Computed values

compound	functional	remark	shortest Si–Sc bond length between adsorbate and surface [angstrom]	shortest Cl–Sc bond length between adsorbate and surface [angstrom]	shortest C–Sc bond length between adsorbate and surface [angstrom]	maximum C-C bond length within the adsorbate [angstrom]	length of the C–Si bond in the adsorbed state [angstrom]	longest Si–Cl bond in the adsorbed species [angstrom]
cyclo[C(CH3)(SiCl2)CHCHCHCH] adsorbed on Sc/Si-terminated ScSi(010) (axes c < a < b)	rev-vdW-DF2	some starts fell apart, so it may be short-lived	2.73	2.56	2.60	1.56	1.97	2.31